Calculated properties

## Sn3Np in No. 221, under biaxial strain of +4.5% in the (001) plane
PBEsol+SOC results
theoretical band gap: 0.00 eV
experiment: unstrained Sn3Np (Pm-3m): band gap = 0 eV (a metal, no gap)

## FeRe3 in No. 194
PET-OMat-S (machine-learned potential) results
formation energy: -0.02 eV per atom

## TaVMg2N4 in No. 10
hybrid DFT (HSE06) results
largest spin moment on one atom: 1.652 μB

## Zr3CrN4 in R-3m
SevenNet-0 (machine-learned potential) results
elastic constant C44: 92.19 GPa
Poisson's ratio (Hill average): 0.346
longitudinal speed of sound in a polycrystal: 6.847 km/s
transverse speed of sound in a polycrystal: 3.323 km/s
elastic Debye temperature: 495.2 K

## AlNiCu in No. 156
EAM (force field) results
bulk modulus: 73 GPa

## ZrCaSeO6 in No. 149, in the unit cell of CaZrTeO6
BEEF-vdW results
shear modulus (Hill average): 38.53 GPa
Young's modulus (Hill average): 97.80 GPa
elastic constant C11: 183.5 GPa
elastic constant C12: 83.74 GPa
elastic constant C13: 22.64 GPa

## InCuSi2O6 in No. 146, under biaxial strain of -0.5% in the (0001) plane
HLE17 results
theoretical smallest direct gap: 1.191 eV

## SrGeS3 in No. 221
SCAN results
remark: doubtful: it includes the strain energy of another functional's geometry
formation energy: -0.93 eV per atom

## Pt6IrMn in No. 139, under biaxial strain of +2.4% in the (001) plane
DFT (r2SCAN) results
strain normal to the (001) plane: -2.846 %

## Al7InN2P6 in No. 25, -1.2% axial strain in the [010] direction
GFN1-xTB (tight binding) results
energy relative to the unstrained cell: 0.783 meV/atom
uniaxial stress, positive in tension: -1.068 GPa

## Pd4Ag5 in Immm
DFT-PBEsol results
density of states within about 0.2 eV of the Fermi level: 0.458 states/eV per atom

## Mo3TiSe2Te6 in No. 156, under biaxial strain of -1.5% in the (0001) plane
DFT (LDA) results
density of states within about 0.4 eV of the Fermi level: 0.304 states/eV per atom

## Pb2Mn2Ba in No. 139, in the unit cell of BaMn2Sn2
hybrid DFT (HSE06) results
net magnetic moment: 0.00 μB per atom

## Mg3Cd2Se5 in No. 119
hybrid DFT (HSE06) results
remark: doubtful: it includes the strain energy of another functional's geometry
formation energy: -1.15 eV per atom

## In4GaAsSb4 in No. 160
DFT (r2SCAN) results
volume: 32.8 Å³ per atom

## CoLiC4O4 in No. 215, P = 2 GPa
PET-OMat-S (machine-learned potential) results
volume: 16.8 Å³ per atom